Calculated properties

With DFT (r2SCAN), we obtain for rhombohedral NaLiNb2O6 [R3, rhombohedral] (ε_[0001] = -2.4%, uniaxial) a directionally averaged hole effective mass (harmonic mean) of 2.821 m_0. With DFT (LDA), we obtain for ReSSe [P-1] (+2% biaxial strain in the (001) plane, other dimensions held) a directionally averaged hole effective mass (harmonic mean) of 0.752 m_0. With DFT (PBEsol), we obtain for rhombohedral YCuOSe [R3m, rhombohedral] a directionally averaged hole effective mass (harmonic mean) of 0.255 m_0. Calculations on HfZrO4 [Pc] (-0.8% biaxial strain in the (001) plane) with DFT (PBEsol) yield a directionally averaged hole effective mass (harmonic mean) of 1.947 m_0, a strain energy Es of 2.039 meV/atom and a mean biaxial stress (tension positive) of -3.361 GPa. Calculations on α-cristobalite gallium phosphate (ε_[010] = -1.6%, uniaxial) with DFT (PBEsol) yield a directionally averaged hole effective mass (harmonic mean) of 3.680 m_0, a strain energy Es of 0.381 meV/atom and a uniaxial stress (+ tensile, − compressive) of -0.491 GPa. Calculations on cubic Sr2HfPbO6 [Fm-3m, cubic] (at a pressure of 3 GPa) with DFT (PBEsol) (remark: doubtful) yield a directionally averaged hole effective mass (harmonic mean) of 1.194 m_0. With DFT (PBE), we obtain for monoclinic GaB4P5 [Cm, monoclinic] (applied [001]–[010] shear of +1.2%) (remark: doubtful) a directionally averaged hole effective mass (harmonic mean) of 0.315 m_0. Calculations on monoclinic Pb3Ti2SnO9 [Pm, monoclinic] ((001) biaxial strain, ε = +0.75%) with DFT (r2SCAN) yield a directionally averaged hole effective mass (harmonic mean) of 0.621 m_0, a strain energy Es of 1.007 meV/atom and a mean biaxial stress (tension positive) of 1.875 GPa. With DFT (PBEsol), we obtain for tetragonal Hf2Zr3O10 [I4/mmm, tetragonal] ((001) biaxial strain, ε = +2%) a directionally averaged hole effective mass (harmonic mean) of 0.697 m_0, a strain energy Es of 15.76 meV/atom and a mean biaxial stress (tension positive) of 11.82 GPa. With DFT (r2SCAN), we obtain for trigonal InBAl2N4 [P3m1, trigonal] a directionally averaged hole effective mass (harmonic mean) of 0.704 m_0. Calculations on orthorhombic BST50 [Amm2, orthorhombic] with r²SCAN+rVV10 (remark: doubtful) yield a directionally averaged hole effective mass (harmonic mean) of 1.205 m_0. Calculations on rhombohedral Sb2FeGaO6 [R3, rhombohedral] ((0001) biaxial strain, ε = -3%) with DFT (PBEsol) (remark: doubtful: the k-points may have missed a band edge, or a crossing of bands) yield a directionally averaged hole effective mass (harmonic mean) of 2.226 m_0. With PBE+D3(BJ), we obtain for WMoS2Se2 [Pm] a directionally averaged hole effective mass (harmonic mean) of 0.805 m_0. Calculations on rhombohedral Al2AsSb [R3m, rhombohedral] ((0001) biaxial strain, ε = +0.8%) with PBE+D3 yield a directionally averaged hole effective mass (harmonic mean) of 0.183 m_0 and a mean biaxial stress (tension positive) of 1.002 GPa. Calculations on hexagonal silicon carbide [P-6m2, hexagonal] (ε_[1-100] = +1%, uniaxial) with rev-vdW-DF2 (remark: doubtful) yield a directionally averaged hole effective mass (harmonic mean) of 0.727 m_0. Measurements on unstrained SiC (alpha, wurtzite, P63mc) find a hole mass of 1 m_e (300 K). With DFT (PBEsol), we obtain for orthorhombic BaSrPb2O6 [Imm2, orthorhombic] (applied [100]–[010] shear of +3%) (remark: doubtful) a directionally averaged hole effective mass (harmonic mean) of 1.001 m_0.